Computed values

- RbCoBr2F (space group P21/m): r2SCAN+U+rVV10 fluorine 2p occupation number per atom 5.8, normalized first moment of the occupied F 2p projected density of states about the VBM -2.78 eV
- orthorhombic bismuth(III) phosphate (BiPO$_4$) (space group Pmn2$_1$): r2SCAN bismuth 6s occupation number per atom 1.9, normalized first moment of the occupied Bi 6s projected density of states about the VBM -8.26 eV, bismuth 6p occupation number per atom 1.2, normalized first moment of the occupied Bi 6p projected density of states about the VBM -4.60 eV, phosphorus 3p occupation number per atom 1.0, normalized first moment of the occupied P 3p projected density of states about the VBM -5.36 eV
- orthorhombic Ga$_3$Cu$_2$Ti (space group Cmmm): r2SCAN titanium 3d occupation number per atom 3.1, mean energy of the filled titanium 3d states measured from the Fermi level -1.72 eV, copper 3d occupation number per atom 9.7, mean energy of the filled copper 3d states measured from the Fermi level -3.46 eV, gallium 4s occupation number per atom 1.1, mean energy of the filled gallium 4s states measured from the Fermi level -6.93 eV
- MgPd2In4 (space group R-3m): r2SCAN palladium 4d occupation number per atom 9.4, mean energy of the filled palladium 4d states measured from the Fermi level -3.43 eV, indium 5s occupation number per atom 1.2, mean energy of the filled indium 5s states measured from the Fermi level -5.42 eV, indium 5p occupation number per atom 2.0, mean energy of the filled indium 5p states measured from the Fermi level -2.87 eV
- monoclinic TiScTe$_4$ (space group P2/m): r2SCAN+rVV10 scandium 3d occupation number per atom 1.8, titanium 3d occupation number per atom 2.8, mean energy of the filled titanium 3d states measured from the Fermi level -1.97 eV, tellurium 5s occupation number per atom 1.8, mean energy of the filled tellurium 5s states measured from the Fermi level -10.58 eV, tellurium 5p occupation number per atom 4.4
- monoclinic Ba$_2$CaV$_2$O$_{18}$P$_4$ (space group Pc): r2SCAN barium 5p occupation number per atom 6.0, normalized first moment of the occupied Ba 5p projected density of states about the VBM -10.09 eV, vanadium 3d occupation number per atom 2.9, normalized first moment of the occupied V 3d projected density of states about the VBM -3.90 eV, phosphorus 3p occupation number per atom 1.0, normalized first moment of the occupied P 3p projected density of states about the VBM -4.81 eV
- NiPdGa (space group Pnma): r2SCAN nickel 3d occupation number per atom 8.9, mean energy of the filled nickel 3d states measured from the Fermi level -1.53 eV, palladium 4d occupation number per atom 9.3, mean energy of the filled palladium 4d states measured from the Fermi level -3.40 eV, gallium 4s occupation number per atom 1.2, mean energy of the filled gallium 4s states measured from the Fermi level -7.18 eV
- tetragonal CuPt$_2$Ge (space group P4/mmm): r2SCAN germanium 4p occupation number per atom 2.8, mean energy of the filled germanium 4p states measured from the Fermi level -5.48 eV
- Sc4Ta2In3N3 (space group C2/c): r2SCAN indium 5p occupation number per atom 2.3, mean energy of the filled indium 5p states measured from the Fermi level -2.86 eV, nitrogen 2p occupation number per atom 4.1, mean energy of the filled nitrogen 2p states measured from the Fermi level -5.38 eV
- orthorhombic RuHf$_2$Si$_2$ (space group Immm): r2SCAN hafnium 5d occupation number per atom 3.1, mean energy of the filled hafnium 5d states measured from the Fermi level -2.48 eV, ruthenium 4d occupation number per atom 7.4, mean energy of the filled ruthenium 4d states measured from the Fermi level -2.91 eV, silicon 3p occupation number per atom 2.9, mean energy of the filled silicon 3p states measured from the Fermi level -3.98 eV
- trigonal Ga$_2$AuCuHf$_2$ (space group P3m1): r2SCAN gallium 4s occupation number per atom 1.1, mean energy of the filled gallium 4s states measured from the Fermi level -7.25 eV, gallium 4p occupation number per atom 2.6, mean energy of the filled gallium 4p states measured from the Fermi level -3.25 eV
- monoclinic K$_2$ThAs$_2$O$_8$ (space group P2$_1$/c): r2SCAN potassium 3p occupation number per atom 6.0, normalized first moment of the occupied K 3p projected density of states about the VBM -10.87 eV, thorium 6d occupation number per atom 1.3, normalized first moment of the occupied Th 6d projected density of states about the VBM -2.79 eV, thorium 5f occupation number per atom 0.6, normalized first moment of the occupied Th 5f projected density of states about the VBM -1.58 eV